Calculated properties

We ran DFT (PBEsol) on a neutral Na vacancy (V_{Na}) in tetragonal Na2RbCsS2 (space group P4mm) (48 atoms/cell) (remark: doubtful) and found that its total spin magnetic moment of the cell is 0.500 μ_B and its highest spin moment of any atom is 0.075 μ_B.
We ran r2SCAN+rVV10 on a (001)-oriented surface of monoclinic NbNiO4 (space group C2/m) (12.2 Å thick layer) and found that its calculated band gap is 0.0 eV.
We ran MACE-MPA-0+D3(BJ) (machine-learned potential) on I substituting for Br in hexagonal LaBr3 (space group P63/m) (1 in 18) and found that its ΔE_sub is 0.7 eV.
We ran WC on a neutral Au vacancy (V_{Au}) (site 1 of 2) in orthorhombic Au2Ti3Zr3 (space group Pmm2) (32 atoms/cell) and found that its electronic DOS in a window of about ±0.4 eV centered on the Fermi energy is 1.202 states/eV per atom.
We ran r2SCAN meta-GGA on a Hg atom occupying an In lattice site (Hg_{In}) in orthorhombic AlIn2N2As (space group Imm2) (1-in-10 replacement) and found that its electronic DOS in a window of about ±0.4 eV centered on the Fermi energy is 0.086 states/eV per atom.
We ran r2SCAN+SOC on a (110)-oriented surface of tetragonal Ga2Mg (space group I4/mmm) (4.3 Å thick layer) and found that its workfunction is 4.1 eV.
We ran SevenNet-0 (machine-learned potential) on tetragonal Cu4Ce4O4Te3S (space group I4mm) and found that its isotropic shear modulus μ (Hill approximation) is 25.53 GPa, its Young's modulus E in the Hill approximation is 68.30 GPa, its highest Gamma-point phonon wavenumber of the calculated cell is 378.9 cm⁻¹, its energy relative to the composition-weighted average of CeCuOTe and CeCuOS in their P4/nmm forms is 3.437 meV atom⁻¹, its Poisson's ratio νH in the Hill approximation is 0.338 and its polycrystalline longitudinal sound velocity is 3.810 km s⁻¹.
When a Ga atom occupying a Si lattice site (Ga_{Si}) (site 1 of 4) in orthorhombic Ge5Si4C (space group Imm2) (1-in-20 replacement) is calculated with HSE06 hybrid DFT, the electronic DOS in a window of about ±0.4 eV centered on the Fermi energy is 0.083 states/eV per atom.
We ran r2SCAN meta-GGA on the (0001) surface of Bi3Se3O (space group P63/m) (6.0 Å film) and found that its electronic DOS in a window of about ±0.2 eV centered on the Fermi energy is 0.499 states/eV per atom.
When Pt2AgSe4 (space group I41/amd) is calculated with HISS, the electronic DOS in a window of about ±0.4 eV centered on the Fermi energy is 0.429 states/eV per atom.
We ran HISS on a neutral Al vacancy (V_{Al}) (5-fold site) in tetragonal Al3GaLa (space group I4mm) (45 atoms/cell) and found that its electronic DOS in a window of about ±0.4 eV centered on the Fermi energy is 0.368 states/eV per atom.
We ran r2SCAN+rVV10 on a Zn atom occupying a Si lattice site (Zn_{Si}) in zinc-blende SiGe (1-in-27 replacement) (remark: doubtful: the moment doesn't fit the electron count, so bands are partly filled on this k-mesh) and found that its calculated width of the largest electronic gap close to EF is 0.437 eV and its calculated E_LUMO − E_HOMO is 0.000 eV. Experimentally, Si0.5Ge0.5 (alloy, amorphous) has an optical gap of 1.43 eV (film, hydrogenated a-Si,Ge:H, about 50 at.% Ge, magnetron sputtered, Tauc plot).